{"compound": "La₃Ag₃Bi₄", "space_group": "I-43d", "method": "GW (G₀W₀@r2SCAN)", "theoretical energy band gap [eV]": 0.84}
{"compound": "TiCu₃Al₈", "space_group": "C222", "system": "at 6 GPa", "method": "PBEsol", "volume [Å³ per atom]": 14.7}